Calculated properties

## rhombohedral Sr₆YAl(BO₃)₆ (space group R3̄, no. 148)
harmonic phonons in HSE06 (as a correction to r²SCAN's) results
mean phonon frequency by HSE06: 484 cm⁻¹
zero-point energy by HSE06: 90.1 meV per atom
lowest phonon among the waves that double the cell (negative if imaginary) by HSE06: 67 cm⁻¹
top of the phonon spectrum by HSE06: 1394 cm⁻¹
root-mean-square displacement of Sr along one axis at 0 K by HSE06: 0.041 Å
mean force constant of Sr by HSE06: 112.2 N/m

## cubic Ba₂ZnTeO₆ (space group Fm3̄m, no. 225)
harmonic phonons in HSE06 (as a correction to r²SCAN's) results
mean phonon frequency by HSE06: 302 cm⁻¹
zero-point energy by HSE06: 56.1 meV per atom
lowest phonon among the waves that double the cell (negative if imaginary) by HSE06: 78 cm⁻¹
top of the phonon spectrum by HSE06: 736 cm⁻¹
root-mean-square displacement of Ba along one axis at 0 K by HSE06: 0.0347 Å
mean force constant of Ba by HSE06: 117.3 N/m